Computed values

Task: estimate the transition-state theory on RPBE with r2SCAN+rVV10's prefactor result for Hf/Ag(100) (single adatom) (remark: the same calculation in r2SCAN+rVV10 missed its lab check on barriers; the prefactor is assumed, and may be tenfold off).
Answer: rate per path of exchange with a surface atom (25 °C) 6.6e+09 s⁻¹, rate per path of exchange with a surface atom (100 °C) 2.1e+10 s⁻¹ and rate per path of exchange with a surface atom (250 °C) 7.7e+10 s⁻¹